Computed values

orthorhombic Si3 Sn1(1 0 0) surface (Pmma, #51), 4.0 Å film with H-terminated surfaces; DFT-r2SCAN; E_vac − E_CBM: 3.09 eV
rock-salt MgO(1 1 0) surface, thickness t = 17.9 Å; PBE+D3; valence band maximum below the vacuum level: 4.63 eV [measured: MgO (Fm-3m): ionisation energy 6.7 eV (MIES)]